{"compound": "Ba2SrY4O9", "space_group": "R3, #146", "method": "GGA-PBEsol", "GH [GPa]": 47.75, "Young's modulus (Voigt–Reuss–Hill average) [GPa]": 125.6, "single-crystal elastic constant C11 [GPa]": 192.0, "single-crystal elastic constant C12 [GPa]": 93.87, "single-crystal elastic constant C13 [GPa]": 60.40, "single-crystal elastic constant C33 [GPa]": 207.7}
{"compound": "ordered Hf0.5Ti0.5Ni3", "space_group": "Cmmm, #65", "method": "r²SCAN", "DOS within ~0.2 eV of EF [states/eV per atom]": 0.706}
{"compound": "ScZrRhCu", "space_group": "F-43m", "system": "+0.75% biaxial strain in the (001) plane", "method": "BLYP", "DOS within ~0.2 eV of EF [states/eV per atom]": 0.779, "mean Fermi velocity ⟨vF⟩ [10⁵ m/s]": 3.733}
{"compound": "Cs4Li4Te3S", "space_group": "I4mm", "method": "PET-MAD-S 1.6 (machine-learned potential)", "single-crystal elastic constant C44 [GPa]": 7.49, "Poisson's ratio νH in the Hill approximation": 0.228, "polycrystalline longitudinal sound velocity [km s⁻¹]": 2.690, "polycrystalline shear wave velocity [km s⁻¹]": 1.597, "elastic Debye temperature θD [K]": 164.1}
{"compound": "ordered Cd0.4Zn0.6Te", "space_group": "R3m, #160", "method": "TASK", "reciprocal of the direction-averaged inverse hole effective mass [m_0]": 0.361}
{"compound": "Ta2Sn2S7Se", "space_group": "P3m1", "method": "rVV10", "lowest zone-center optical phonon frequency (negative if imaginary) [cm⁻¹]": 17.73}
{"compound": "TiTa2Nb3", "space_group": "P4/mmm, #123", "system": "-1.5% uniaxial deformation along [110]", "method": "optB86b-vdW", "DOS within ~0.2 eV of EF [states/eV per atom]": 1.682}
{"compound": "Hf4N4At3Br", "space_group": "Fmm2, #42", "method": "vdW-DF2", "reciprocal of the direction-averaged inverse hole effective mass [m_0]": 0.605, "mixing enthalpy with respect to Pmmn HfNAt and Pmmn HfNBr [meV per atom]": -1.188}
{"compound": "AgZn2GaSe4", "space_group": "I-42m, #121", "system": "-1.2% uniaxial deformation along [110]", "method": "HSE", "lowest zone-center optical phonon frequency (negative if imaginary) [cm⁻¹]": 48.57}
{"compound": "InN", "space_group": "F-43m, #216", "system": "+2.4% uniaxial deformation along [111]", "method": "GGA-PBEsol", "computed energy band gap [eV]": 0.00, "measured": "unstrained InN (zincblende, F-43m): band gap 0.61 eV (direct)"}
{"compound": "ICl3", "space_group": "P-1", "system": "at 4 GPa", "method": "PBEsol+D3", "computed direct gap Eg,dir [eV]": 0.843}
{"compound": "Ta4AlW5", "space_group": "P4/mmm, #123", "system": "under biaxial strain of -0.5% in the (001) plane", "method": "GGA-PBEsol", "mean atomic volume [Å^3/atom]": 16.2}